Q: What does r²SCAN give for rhombohedral K₂Sn₂O₃ [R3̄m]?
A: The ratio of bulk to shear moduli (K/G) is 1.35, the longitudinal sound velocity is 4.02 km/s, the transverse sound velocity is 2.45 km/s, the average speed of sound is 2.71 km/s, the θD is 291 K and the κL,min is 0.65 W/mK.

Q: What does r²SCAN give for ScCoIr₂B₂ [Cmmm] (remark: metallic, and in good metals electrons carry most of the heat)?
A: The ratio of bulk to shear moduli (K/G) is 1.86, the longitudinal sound velocity is 6.16 km/s, the transverse sound velocity is 3.45 km/s, the average speed of sound is 3.84 km/s, the θD is 501 K and the κL,min is 1.4 W/mK.

Q: What does r²SCAN give for La₂MgAu₄Al₃ [P4̄m2] (remark: metallic, and in good metals electrons carry most of the heat)?
A: The ratio of bulk to shear moduli (K/G) is 3.01, the longitudinal sound velocity is 3.83 km/s, the transverse sound velocity is 1.84 km/s, the average speed of sound is 2.07 km/s, the θD is 222 K and the κL,min is 0.54 W/mK.

Task: estimate the r²SCAN result for Ca₃Al₂P₄ [Pnnm].
Answer: ratio of bulk to shear moduli (K/G) 1.46, longitudinal sound velocity 6.65 km/s, transverse sound velocity 3.98 km/s, average speed of sound 4.40 km/s, θD 466 K and κL,min 1.0 W/mK

Q: What does r²SCAN give for CaBi2O4 [Imma]?
A: The ratio of bulk to shear moduli (K/G) is 4.81, the longitudinal sound velocity is 4.40 km/s, the transverse sound velocity is 1.77 km/s, the average speed of sound is 2.01 km/s, the θD is 233 K and the κL,min is 0.67 W/mK.

Q: What does r²SCAN give for FeCoP₄ [P2/m] (remark: metallic, and in good metals electrons carry most of the heat)?
A: The ratio of bulk to shear moduli (K/G) is 1.18, the longitudinal sound velocity is 8.44 km/s, the transverse sound velocity is 5.32 km/s, the average speed of sound is 5.86 km/s, the θD is 745 K and the κL,min is 1.9 W/mK.

Task: estimate the r²SCAN result for Ag4ZnGa7 [P-3m1] (remark: metallic, and in good metals electrons carry most of the heat).
Answer: ratio of bulk to shear moduli (K/G) 4.22, longitudinal sound velocity 3.62 km/s, transverse sound velocity 1.54 km/s, average speed of sound 1.74 km/s, θD 201 K and κL,min 0.56 W/mK

Q: What does r²SCAN+U give for Ca₂TaWO₆ [P2₁/c]?
A: The ratio of bulk to shear moduli (K/G) is 2.11, the longitudinal sound velocity is 6.28 km/s, the transverse sound velocity is 3.39 km/s, the average speed of sound is 3.78 km/s, the θD is 488 K and the κL,min is 1.4 W/mK.